DFT results

r2SCAN run on HfAgGa₂ (#123) finished: ρ = 10.30 g/cm3, energy above the convex hull of competing phases = 68 meV/atom, atomisation energy per atom = 4.04 eV atom⁻¹, DOS at EF = 0.30 per eV per atom
r2SCAN+rVV10 run on Pb₁₅NbTe₂₄ (#1) finished: ρ = 7.70 g/cm3, atomisation energy per atom = 3.12 eV atom⁻¹
r2SCAN run on Mg₃Ni₄Si₄ (#71) finished: ρ = 4.60 g/cm3, energy above the convex hull of competing phases = 62 meV/atom, atomisation energy per atom = 4.23 eV atom⁻¹, DOS at EF = 0.36 per eV per atom
r2SCAN run on Ru2SiB2 (I4/mmm) finished: ρ = 8.10 g/cm3, energy above the convex hull of competing phases = -7 meV/atom, atomisation energy per atom = 6.39 eV atom⁻¹, DOS at EF = 0.17 per eV per atom